Simulation summary

GAM predicts that monoclinic NiMnSe2S2 in Cm (remark: doubtful: it includes the strain energy of another functional's geometry) has a mixing enthalpy with respect to C2/m MnNiS4 and C2/m MnNiSe4 of -3.601 meV atom⁻¹.
r²SCAN gives the (11-20) surface plane of hexagonal Mn4ZnGaC2 (manganese zinc gallium carbide) in P-6m2 (7.1 Å film) (remark: doubtful) a work function φ of 4.01 eV.
r2SCAN+SOC predicts that the (110) surface plane of cubic intermetallic ScAu in Pm-3m (19.0 Å film) has a D(E) averaged from about 0.2 eV below to about 0.2 eV above EF of 0.740 states/eV per atom.
r²SCAN gives the (010) surface plane of monoclinic Ba2In2Bi2P (barium indium bismuth phosphide) in C2/m (8.6 Å film) a work function φ of 3.79 eV.
optB88-vdW gives neutral Hf_Pt in monoclinic HfSnPt2Se8 (hafnium tin platinum selenide) in C2/m (24-atom cell, from the pure elements) a formation energy of -2.28 eV.
HSE06 gives the (100) surface of Cs2CuAuCl2Br4 in I4/mmm (14.9 Å film) a calculated Eg of 1.59 eV.
optPBE-vdW gives Cd substituting for Ga in Zn2Ga in I4/mmm (1 in 9) a D(E) averaged from about 0.4 eV below to about 0.4 eV above EF of 0.262 states/eV per atom.
HSE06 gives the (001) surface plane of orthorhombic scandium(III) selenide in Fddd (17.1 Å film) an IP of 5.75 eV.
r2SCAN+rVV10 predicts that the (001) surface plane of cubic PbTe2 (lead telluride) in Pa-3 (11.4 Å film) has a surface energy of 0.29 J/m².
HSE03 predicts that Pb_Bi in cubic intermetallic Pd2AuBi in Fm-3m (1 in 8) has a D(E) averaged from about 0.4 eV below to about 0.4 eV above EF of 0.266 states/eV per atom.
LDA predicts that Ta_Ca in orthorhombic SrCaGaSi (strontium calcium gallium silicide) in Amm2 (1 in 7) has a D(E) averaged from about 0.4 eV below to about 0.4 eV above EF of 0.524 states/eV per atom.
PBEsol gives monoclinic ordered K0.5Na0.5RuO3 in C2/c (remark: not the ground state; without LO-TO splitting) a top zone-centre optical mode of 881 cm-1.